{"compound": "IrTi₅", "space_group": "P4/mmm, No. 123", "method": "hybrid DFT (HSE06)", "remark": "without LO-TO splitting", "ω_max(Γ) [1/cm]": 343}